Computed values

Q: What does r²SCAN+rVV10 give for a gain peak (mostly the umbrella of CH3 bonded to O) in the infrared difference spectrum (after less before, reacting groups only, field normal to the surface, 20 cm-1 line width) of the step O-H* + Hf(OMe)4 → O-Hf(OMe)3* + MeOH on (-111) facet of monoclinic HfO$_{2}$ hydroxylated to 2.3 terminal and 2.3 bridging OH sites per nm² (1.3 nm² supercell) (remark: such values missed their lab check in r2SCAN+rVV10; the product may have lower forms)?
A: The harmonic frequency ω is 1476 1/cm.

Q: What does RPBE at r²SCAN's lattice give for a defect pair of a H interstitial defect and the Hf vacancy (H$_\text{i}$–V$_\text{Hf}$) in HfSiO$_{4}$ (hafnium silicate) (I4$_{1}$/amd, no. 141) (charge -1, C1 symmetry, local vibrational mode: the highest of 3 found about its light atoms, mainly a stretch of O-H) (remark: further local modes may be missing)?
A: The harmonic frequency ω is 3433 1/cm.

Q: What does r²SCAN+rVV10 give for a loss peak (mostly the O-H stretch of OH bonded to Hf; the lower in wavenumber of 2 such) in the infrared difference spectrum (after less before, reacting groups only, field normal to the surface, 20 cm-1 line width) of the step Hf-O-H* + ZrCl4 → Hf-O-ZrCl3* + HCl (earlier: HfCl4 binds at O-H and loses Cl as HCl, then H2O replaces the grafted group's Cl with OH, releasing HCl (three times)) on α-cristobalite SiO$_{2}$(101) slab bearing 4.9 single silanols (≡Si-OH) per square nanometer of surface (1.6 nm² supercell) (remark: such values missed their lab check in r2SCAN+rVV10; the product may have lower forms)?
A: The harmonic frequency ω is 3805 1/cm.

Q: What does ωB97X-D3(BJ) give for gaseous IrOF2⁺ (singlet, cation of: difluorooxoiridium)?
A: The harmonic frequency 1 of 6 (lowest to highest) is 162 1/cm, the harmonic frequency 2 of 6 (lowest to highest) is 187 1/cm, the harmonic frequency 3 of 6 (lowest to highest) is 216 1/cm, the harmonic frequency 4 of 6 (lowest to highest) is 743 1/cm, the harmonic frequency 5 of 6 (lowest to highest) is 781 1/cm and the harmonic frequency 6 of 6 (lowest to highest) is 1214 1/cm.

Q: What does DFT (PBEsol) give for the band of the scissor of CH2 bonded to C and N (mixed with the antisymmetric deformation of CH3 bonded to C; antisymmetric deformation of CH3 bonded to N; 2 modes per cell) at the reacting site after the step O-H* + Hf(NEtMe)4 → O-Hf(NEtMe)3* + HNEtMe on Si(100)-(2×1):H,OH (one of each per dimer, OH at the same end of every dimer in a row) (1.2 nm² supercell) (remark: the product may have lower forms)?
A: The intensity-weighted mean harmonic frequency is 1428 1/cm.

Q: What does r²SCAN+rVV10 give for the band of the Hf-N stretch of N bonded to two C and Hf (mixed with the torsion of CH3 bonded to N; one mode per cell) at the reacting site after the step N-H* + HfCp(NMe2)3 → N-Hf(C5H5)(NMe2)2* + HNMe2 on β-Si3N4(0001) with 6.0 NH2 and 6.0 NH per nm² (1.5 nm² cell) (remark: such values missed their lab check in r2SCAN+rVV10; the product may have lower forms; less sure, as it couples to atoms that were held)?
A: The harmonic frequency ω is 312 1/cm and the harmonic frequency ω of the deuterated analog (D for H) is 273 1/cm.

Task: estimate the r²SCAN+rVV10 result for the band of the rock of SiH3 bonded to C (mixed with the motion of the slab's own bonds; the higher in wavenumber of 2 such; one mode per cell) at the reacting site after the step SiH4(g) → SiH3* + H* (at two bonded surface atoms (bare Si and bare C)) on otherwise H-terminated 4H-SiC(11-20) (1.1 nm² supercell) (remark: the product may have lower forms).
Answer: harmonic frequency ω 656 1/cm and harmonic frequency ω of the deuterated analog (D for H) 500 1/cm

Q: What does rev-vdW-DF2 give for the band of the O-H stretch of hydrogen-bonded OH bonded to two Al (the lower in wavenumber of 2 such; one mode per cell) at the reacting site after the step O-H* + O-MoF5* → (O)2MoF4* + HF (earlier: MoF6 binds at O-H and loses F as HF) on hydroxylated α-Al$_{2}$O$_{3}$(0001) surface with 15.3 bridging OH groups per nm² (1.4 nm² supercell) (remark: such values missed their lab check in r2SCAN+rVV10; the product may have lower forms)?
A: The harmonic frequency ω is 3434 1/cm.

Task: estimate the ωB97X-D3(BJ) result for gaseous InClBr2⁻ (doublet, anion of: dibromochloroindium).
Answer: harmonic frequency 1 of 6 (lowest to highest) 55 1/cm, harmonic frequency 2 of 6 (lowest to highest) 71 1/cm, harmonic frequency 3 of 6 (lowest to highest) 86 1/cm, harmonic frequency 4 of 6 (lowest to highest) 205 1/cm, harmonic frequency 5 of 6 (lowest to highest) 218 1/cm and harmonic frequency 6 of 6 (lowest to highest) 296 1/cm

Task: estimate the RPBE at r²SCAN's lattice result for a substitutional P impurity at the Ga site (P$_\text{Ga}$) in hexagonal gallium nitride (charge +2, C3v symmetry, local vibrational mode: the highest of 5, 2-fold degenerate).
Answer: harmonic frequency ω 797 1/cm

Task: estimate the ωB97X-D3(BJ) result for gaseous SnOI⁺ (singlet, rearranged, cation of: iodooxotin).
Answer: harmonic frequency 1 of 3 (lowest to highest) 141 1/cm, harmonic frequency 2 of 3 (lowest to highest) 597 1/cm and harmonic frequency 3 of 3 (lowest to highest) 613 1/cm

Task: estimate the r²SCAN+rVV10 result for the band of the bend of SH bonded to Zn (mixed with the bend of SH bonded to three Zn; one mode per cell) on ZB ZnS(110) at a coverage of 1 H$_{2}$S per top-layer Zn (2/3 as H$_{2}$S*, 1/3 as SH* + H*) (1.2 nm² supercell).
Answer: harmonic frequency ω 557 1/cm and harmonic frequency ω of the deuterated analog (D for H) 409 1/cm

Task: estimate the r2SCAN meta-GGA result for As on Ga's site next to C on As's site in zinc-blende GaAs (F-43m) (charge -1, C3v symmetry, local vibrational mode: the 2nd highest of 2) (remark: the cell may be too small).
Answer: harmonic frequency ω 446 1/cm, harmonic frequency calculated in the 64-atom host supercell with one k-point 449 1/cm and harmonic frequency with ¹³C substituted for ¹²C at the defect C atom 429 1/cm

Task: estimate the PBEsol at r²SCAN's lattice result for a defect pair of a H interstitial defect and a substitutional Ta impurity at the Hf site (H$_\text{i}$–Ta$_\text{Hf}$) in ordered Hf$_{0.5}$Zr$_{0.5}$O$_{2}$ (Pc, no. 7) (polar orthorhombic phase, Hf and Zr in alternate (001) planes, charge -2, C1 symmetry, local vibrational mode: the 2nd highest of 3).
Answer: harmonic frequency ω 1300 1/cm

Q: What does PBEsol at r²SCAN's lattice give for a defect pair of a substitutional Mo impurity at the In site and a substitutional C impurity at the O site (Mo$_\text{In}$–C$_\text{O}$) in c-indium(III) oxide (charge +1, C1 symmetry, local vibrational mode: the only one, mainly a stretch of Mo-C) (remark: its lab check passed, but had no case like this)?
A: The harmonic frequency ω is 957 1/cm.

Q: What does r²SCAN+rVV10 give for the band of the rock of CH3 bonded to N (mixed with the rock of CH3 bonded to C; the 2nd highest in wavenumber of 3 such; 5 modes per cell) at the reacting site after the step N-H* + Hf(NEtMe)4 → N-Hf(NEtMe)3* + HNEtMe on NH$_{2}$/H-terminated AlN(10-10) (one NH$_{2}$ on each surface Al, one H on each surface N) (0.9 nm² supercell) (remark: noisy force constants; the product may have lower forms)?
A: The intensity-weighted mean harmonic frequency is 1135 1/cm and the harmonic frequency ω of the deuterated analog (D for H) is 964 1/cm.

Task: estimate the DFT (PBEsol) result for the band of the rock of NH2 bonded to Si (mixed with the motion of the slab's own bonds; the higher in wavenumber of 2 such; one mode per cell) on amorphous Si$_{2}$N$_{2}$O slab bearing 1.7 NH$_{2}$, 3.4 OH and 3.4 NH per square nanometer of surface (1.2 nm² supercell) (remark: such values missed their lab check in r2SCAN+rVV10; one small patch, and a learned potential made the glass).
Answer: harmonic frequency ω 871 1/cm

Task: estimate the PBEsol at r²SCAN's lattice result for a defect pair of a substitutional N impurity at the O site and a substitutional Li impurity at the Zn site (N$_\text{O}$–Li$_\text{Zn}$) in InGaZnO$_{4}$ (IGZO) (P2/m, no. 10) (Ga and Zn ordered in rows, charge +3, C1 symmetry, local vibrational mode: the highest of 3 found about its light atoms) (remark: its lab check passed, but had no case like this; further local modes may be missing).
Answer: harmonic frequency ω 1114 1/cm

Q: What does ωB97X-D3(BJ) give for gaseous GaH2 (name: gallium dihydride)?
A: The harmonic frequency 1 of 3 (lowest to highest) is 752 1/cm, the harmonic frequency 2 of 3 (lowest to highest) is 1852 1/cm and the harmonic frequency 3 of 3 (lowest to highest) is 1900 1/cm.

Q: What does ωB97X-D3(BJ) give for gaseous IrO2Cl (name: chlorodioxoiridium)?
A: The harmonic frequency 1 of 6 (lowest to highest) is 175 1/cm, the harmonic frequency 2 of 6 (lowest to highest) is 224 1/cm, the harmonic frequency 3 of 6 (lowest to highest) is 286 1/cm, the harmonic frequency 4 of 6 (lowest to highest) is 426 1/cm, the harmonic frequency 5 of 6 (lowest to highest) is 1044 1/cm and the harmonic frequency 6 of 6 (lowest to highest) is 1104 1/cm.

Q: What does r²SCAN+rVV10 give for the band of the Ge-H stretch of GeH bonded to three Si (one mode per cell) on Si0.5Ge0.5(100), with OH on each dimer's Si and H on its Ge, on alternate sides of the row (1.2 nm² supercell) (remark: one random arrangement of the alloy)?
A: The harmonic frequency ω is 2039 1/cm, the band position with Morse anharmonic correction is 1958 1/cm and the harmonic frequency ω of the deuterated analog (D for H) is 1452 1/cm.

Task: estimate the PBEsol at r²SCAN's lattice result for a defect pair of a H interstitial defect and a substitutional Si impurity at the Ga site (H$_\text{i}$–Si$_\text{Ga}$) in monoclinic gallium(III) oxide (charge 0, at a 4-fold site of Ga, C1 symmetry, local vibrational mode: the 3rd highest of 5, a bend or wag of H across its bonds to Si and Ga).
Answer: harmonic frequency ω 1124 1/cm

Q: What does PBEsol at r²SCAN's lattice give for a defect pair of a H interstitial defect and the Se vacancy (H$_\text{i}$–V$_\text{Se}$) in zinc-blende ZnSe (charge +1, C2v symmetry, local vibrational mode: the 2nd highest of 3, a bend or wag of H across its bonds to Zn and Zn)?
A: The harmonic frequency calculated in the 64-atom host supercell with one k-point is 742 1/cm.

Q: What does HSE06 at r²SCAN's lattice give for a H interstitial defect (H$_\text{i}$) in hexagonal lanthana (charge +1, Cs symmetry, local vibrational mode: the 3rd highest of 3, a bend or wag of H across its bond to O) (remark: its lab check passed, but had no case like this; the structure may be metastable in r2SCAN; may lie within the host's longitudinal optical band)?
A: The harmonic frequency ω is 618 1/cm.

Task: estimate the ωB97X-D3(BJ) result for gaseous TeCl3 (name: tellurium trichloride).
Answer: harmonic frequency 1 of 6 (lowest to highest) 80 1/cm, harmonic frequency 2 of 6 (lowest to highest) 111 1/cm, harmonic frequency 3 of 6 (lowest to highest) 164 1/cm, harmonic frequency 4 of 6 (lowest to highest) 319 1/cm, harmonic frequency 5 of 6 (lowest to highest) 324 1/cm and harmonic frequency 6 of 6 (lowest to highest) 412 1/cm

Q: What does DFT (PBEsol) give for the band of the Si-H stretch of SiH bonded to Ge and two Si (one mode per cell) at the reacting site after the step Si2H6(g) → Si2H5* + H* (at the two atoms of one dimer (bare Si and bare Si)) on clean Si0.75Ge0.25(001)-2×1 (2.4 nm² supercell) (remark: the product may have lower forms)?
A: The harmonic frequency ω is 2083 1/cm.

Task: estimate the ωB97X-D3(BJ) result for gaseous WOS2 (name: oxodisulfidotungsten).
Answer: harmonic frequency 1 of 6 (lowest to highest) 171 1/cm, harmonic frequency 2 of 6 (lowest to highest) 218 1/cm, harmonic frequency 3 of 6 (lowest to highest) 286 1/cm, harmonic frequency 4 of 6 (lowest to highest) 561 1/cm, harmonic frequency 5 of 6 (lowest to highest) 570 1/cm and harmonic frequency 6 of 6 (lowest to highest) 1034 1/cm

Task: estimate the r²SCAN+rVV10 result for a gain peak (mostly the symmetric C-H stretch of CH3 bonded to Si) in the infrared difference spectrum (after less before, reacting groups only, field normal to the surface, 20 cm-1 line width) of the step O-H* + SiMe3(NMe2) → O-SiMe3* + HNMe2 on ZnO(0001) (wurtzite, hydroxylated, bridging OH 5.6/nm²) (1.1 nm² supercell) (remark: such values missed their lab check in r2SCAN+rVV10; the slab has an unscreened polarization field; the product may have lower forms).
Answer: harmonic frequency ω 3003 1/cm

Q: What does ωB97X-D3(BJ) give for gaseous YBr3⁺ (doublet, cation of: yttrium tribromide)?
A: The harmonic frequency 1 of 6 (lowest to highest) is 40 1/cm, the harmonic frequency 2 of 6 (lowest to highest) is 45 1/cm, the harmonic frequency 3 of 6 (lowest to highest) is 141 1/cm, the harmonic frequency 4 of 6 (lowest to highest) is 199 1/cm, the harmonic frequency 5 of 6 (lowest to highest) is 265 1/cm and the harmonic frequency 6 of 6 (lowest to highest) is 331 1/cm.

Task: estimate the ωB97X-D3(BJ) result for gaseous FeBr2⁻ (quartet, anion of: iron dibromide).
Answer: harmonic frequency 1 of 4 (lowest to highest) 77 1/cm, harmonic frequency 2 of 4 (lowest to highest) 77 1/cm, harmonic frequency 3 of 4 (lowest to highest) 176 1/cm and harmonic frequency 4 of 4 (lowest to highest) 328 1/cm